DFT results

According to r2SCAN meta-GGA, GaPt₅Mg₂B₂ [P4/mbm] has an average Bader volume of Mg of 5.3 Å3, an average Bader volume of Pt of 20.1 Å3, an average Bader volume of Ga of 11.2 Å3 and an average Bader volume of B of 7.3 Å3.